DFT (PBEsol) run on KLiO (potassium lithium oxide) (Cmce, orthorhombic), +2.25% shear deformation between [100] and [010] finished: static permittivity = 10.5
DFT (PBEsol) run on HgTlBiSnBr4 (Cm, monoclinic) (remark: doubtful: it relaxed to a cell whose proportions differ from the given one's by over 8%) finished: lowest optical phonon at the zone centre (negative if imaginary) = -28.56 cm⁻¹, mean electronic relative permittivity = 8.451, long-wavelength refractive index (mean over directions) = 2.907
mBEEF run on Hf2GeSb3 (P-4m2, tetragonal) finished: energy of formation = -0.49 eV per atom
DFT (PBEsol) run on Pb3GeS4 (R-3m), on the lattice of Pb3SnS4 finished: calculated smallest direct gap = 0.218 eV